Computed values

We ran r2SCAN on TiCd5 [Cmmm] and found that its computed E_g is 0.00 eV.

We ran r2SCAN on Ni₂₀Zn₃B₆ [Fm3̄m] and found that its computed E_g is 0.00 eV.